Simulation summary

HSE12s predicts that the tetragonal TiW2 (101) surface in I4/mmm, no. 139 (11.9 Å film) (remark: doubtful: it includes the strain energy of another functional's geometry) has a surface energy of 3.20 J/m2.
HSE06 predicts that the tetragonal CsLiCdTe2 (100) surface in I-4m2, no. 119 (9.2 Å film) has a surface energy of 0.29 J/m2.
HSE06 predicts that the tetragonal Sc4Zr5 (110) surface in I4/mmm, no. 139 (13.5 Å film) (remark: doubtful: it includes the strain energy of another functional's geometry) has a surface energy of 1.12 J/m2.
HSE06 predicts that the hexagonal TaCrAlC (10-10) surface in P63mc, no. 186 (10.3 Å film) (remark: doubtful: it includes the strain energy of another functional's geometry) has a surface energy of 1.63 J/m2.
PBEsol gives the orthorhombic Ag2CuSn (100) surface in Pmmn, no. 59 (6.9 Å film) a surface energy of 0.85 J/m2.
PET-OMat-S (machine-learned potential) predicts that the eta-Mn3N2 (101) surface (8.2 Å film) (remark: not the ground state) has a surface energy of 1.53 J/m2.
r2SCAN predicts that the monoclinic Ca2SiO4 (001) surface in C2/c, no. 15 (5.9 Å film) has a surface energy of 0.76 J/m2.
rVV10 predicts that the triclinic Sr2GeAsSb (100) surface in P-1, no. 2 (13.5 Å film) (remark: doubtful: it includes the strain energy of another functional's geometry) has a surface energy of 0.58 J/m2.
BLYP gives the orthorhombic Hf2WTiO8 (100) surface in Imm2, no. 44 (10.0 Å film) (remark: doubtful: it includes the strain energy of another functional's geometry) a surface energy of 0.88 J/m2.
HSE12s gives the monoclinic MgAuBiTe3 (110) surface in P21/m, no. 11 (7.8 Å film) (remark: doubtful: it includes the strain energy of another functional's geometry) a surface energy of 0.04 J/m2.
r2SCAN gives the rhombohedral Mn3Sb2 (10-11) surface in R-3m, no. 166 (13.4 Å film) (remark: doubtful) a surface energy of 0.60 J/m2.
MACE-MPA-0 (machine-learned potential) predicts that the cubic Ba2LaRhO6 (110) surface in Fm-3m, no. 225 (9.0 Å film) has a surface energy of 1.05 J/m2.
PET-OMAD-S (machine-learned potential) predicts that the (100) surface of InAlSb2 in P-4m2 (11.2 Å film) has a surface energy of 0.50 J/m2.
PBEsol predicts that the monoclinic CsTlTeSe2 (010) surface in C2/m, no. 12 (10.7 Å film) has a surface energy of 0.18 J/m2.
r2SCAN predicts that the (001) surface of SrCuBiS3 in P21/m (8.4 Å film) has a surface energy of 0.34 J/m2.
rev-vdW-DF2 predicts that the monoclinic Ti2Se (110) surface in C2/m, no. 12 (9.8 Å film) (remark: doubtful: it includes the strain energy of another functional's geometry) has a surface energy of 1.55 J/m2.
r2SCAN gives the (100) surface of LaRuCoB2 in I-4m2 (5.6 Å film) a surface energy of 2.31 J/m2.
PET-OMat-S (machine-learned potential) predicts that the (010) surface of Au4Sn2Bi3 in C2/m (8.4 Å film) has a surface energy of 0.42 J/m2.
PBEsol gives the (101) surface of Ti2Ge in I4/mcm (15.6 Å film) a surface energy of 2.06 J/m2.
HSE06 predicts that the (110) surface of OsRuP4 in P2/m (12.6 Å film) (remark: doubtful: it includes the strain energy of another functional's geometry) has a surface energy of 1.89 J/m2.
r²SCAN+D4 gives the tetragonal Ca3Al2O6 (101) surface in I4/mmm, no. 139 (3.6 Å film) a surface energy of 1.19 J/m2.
r2SCAN gives the cubic TiVCoAl (110) surface in F-43m, no. 216 (10.5 Å film) a surface energy of 2.39 J/m2.
MS-B86bl gives the monoclinic Au3In2Sn (010) surface in P21/m, no. 11 (5.8 Å film) (remark: doubtful: it includes the strain energy of another functional's geometry) a surface energy of 0.54 J/m2.
HSE06 predicts that the (101) surface of Nb4NiP in P4/mcc (7.7 Å film) (remark: doubtful: it includes the strain energy of another functional's geometry) has a surface energy of 2.46 J/m2.
PET-OMat-S (machine-learned potential) predicts that the monoclinic La2Ni (110) surface in C2/m, no. 12 (14.0 Å film) (remark: doubtful: the cells may differ in a second way, such as a distortion that only some of them made, so their differences needn't come from the stated change) has a surface energy of 0.63 J/m2.
LDA gives the monoclinic CaInO2Cl (100) surface in C2/m, no. 12 (10.8 Å film) (remark: doubtful: it includes the strain energy of another functional's geometry) a surface energy of 0.91 J/m2.
PET-OMat-S (machine-learned potential) predicts that the rhombohedral Pt3Ag2 (10-11) surface in R-3m, no. 166 (9.6 Å film) has a surface energy of 1.41 J/m2.
HSE06 gives the cubic WMn2Si (110) surface in Fm-3m, no. 225 (4.1 Å film) (remark: doubtful: it includes the strain energy of another functional's geometry) a surface energy of 1.77 J/m2.
HSE06 predicts that the tetragonal Nb2Rh (100) surface in I4/mcm, no. 140 (9.3 Å film) (remark: doubtful: it includes the strain energy of another functional's geometry) has a surface energy of 2.60 J/m2.
PET-OMat-S (machine-learned potential) gives the tetragonal ZrVAg (101) surface in P4/nmm, no. 129 (11.8 Å film) a surface energy of 1.50 J/m2.
r²SCAN+SOC gives the (100) surface of MoAl in P4/nmm (4.8 Å film) a surface energy of 2.77 J/m2.
LDA gives the tetragonal Mg4AgIn5 (110) surface in P4/mmm, no. 123 (6.8 Å film) (remark: doubtful: it includes the strain energy of another functional's geometry) a surface energy of 0.81 J/m2.